Compound	Symmetry	Case	Theory	Remark	Result	lab value
monoclinic Ba12Sr10CaMg	C2/m	-	PET-OMat-S (machine-learned potential)	-	volume per atom 56.9 Å³/atom	-
ZnN2O6	Pa-3	As substituting for N, 1 in 8	r2SCAN	-	calculated largest gap near EF 3.294 eV; calculated HOMO-LUMO energy gap ΔEHL 3.294 eV	-
CoNiInSb	Pmma	neutral Co-on-In antisite, 32-atom cell	r2SCAN	-	DOS within ~0.4 eV of EF 0.590 states/eV per atom; spin polarization near the Fermi level -26.20 %; net μ_spin per cell 10.83 Bohr magnetons; maximum spin magnetic moment on a single atom 2.094 Bohr magnetons	-
monoclinic Ba2SiSe2S2	P2_1/m	-	r2SCAN	-	me* 0.58 mₑ	-
rhombohedral BiFeO3	R-3c	-	HSE06	-	net spin moment 1.00 μB/atom	BiFeO3 (perovskite): saturation moment per atom = 0.01 μB (in a saturating field, 5 K, weak ferromagnetism of canted antiferromagnet, epitaxial film, SQUID magnetometry)
monoclinic Pt2Pd5	C2/m	neutral missing platinum atom, 28-atom cell, Pd-rich	rev-vdW-DF2	doubtful: it includes the strain energy of another functional's geometry	E_f 1.32 eV	-
orthorhombic Ag6Cu3Al5Sn	Fmm2	-	r2SCAN+D3(BJ)	-	DOS within ~0.4 eV of EF 0.345 states/eV per atom; alloy formation enthalpy from the I4/mmm parent compounds Ag2CuSn2 and Ag2CuAl2 39.84 meV atom⁻¹	-
monoclinic Sn3Pt2S10	C2/m	sheet, 1 layer	r2SCAN+D3(BJ)	-	ionization potential 6.68 eV	-
MoPAs	C2/m	neutral As vacancy, 36-atom cell, from the pure elements	r2SCAN-L	doubtful: it includes the strain energy of another functional's geometry	E_f 1.62 eV	-
WRu2Ni	P4/mmm	-	r2SCAN+rVV10	-	DOS within ~0.4 eV of EF 0.630 states/eV per atom	-
monoclinic TaMo2S3Se3	Cm	-	r2SCAN+D3(BJ)	-	DOS within ~0.4 eV of EF 0.337 states/eV per atom	-
tetragonal Au3Cu2 (110) surface	I4/mmm	6.0 Å film	WC	-	E_vac − EF 4.91 eV	-
D019 WIr3	P63/mmc	(0001) surface, 8.8 Å film	r2SCAN	-	DOS within ~0.2 eV of EF 0.697 states/eV per atom	-
monoclinic V5Ru2	C2/m	-	PBEsol	-	DOS within ~0.2 eV of EF 0.654 states/eV per atom; shear modulus (VRH average) 111.7 GPa; VRH Young's modulus 291.5 GPa; Poisson's ratio (Voigt–Reuss–Hill average) 0.305; longitudinal wave velocity of the polycrystalline aggregate 6.887 km/s; speed of sound (shear waves, polycrystal) 3.650 km/s	-
tetragonal Ni2TlSe2 (101) surface	I4/mmm	11.0 Å film	rVV10	doubtful: it includes the strain energy of another functional's geometry	surface energy γ 0.55 J m-2	-
trigonal SnPt2SSe5	P3m1	substitutional phosphorus impurity at the sulfur site, 1 in 4	HSE06+D3(BJ)	doubtful: it includes the strain energy of another functional's geometry	ΔE_sub 0.74 eV	-
hexagonal Y2Pd6Sb3 (10-10) surface	P-62m	13.1 Å film	PBEsol	doubtful: the cells may differ in a second way, such as a distortion that only some of them made, so their differences needn't come from the stated change	surface energy γ 0.92 J m-2	-
tetragonal Hf4CuGa (101) surface	P4/mcc	8.1 Å film	r2SCAN+SOC	-	DOS within ~0.2 eV of EF 0.925 states/eV per atom	-
C40 VSi2 (11-20) surface	P6_422	7.6 Å film	rMS-RPBEl	doubtful: it includes the strain energy of another functional's geometry	surface energy γ 2.31 J m-2	-
Pd5Se	C2/m	(010) surface, 6.5 Å film	vdW-DF2	-	E_vac − EF 5.41 eV	-
1T-ZrTe2	P-3m1	Ba substituting for Zr, 1 in 9	HSE06	doubtful: it includes the strain energy of another functional's geometry	ΔE_sub 1.64 eV	-
tetragonal ScPd2In7 (100) surface	I4/mmm	9.0 Å film	BEEF-vdW	-	E_vac − EF 4.45 eV	-
trigonal MgZn2F6	P-31m	-	HSE06	-	calculated minimum direct band gap 7.371 eV; hole effective mass mh* harmonically averaged over directions 2.010 mₑ	-
Ti2In3	P4/m	(100) surface, 10.1 Å film	r2SCAN	-	surface energy γ 1.27 J m-2	-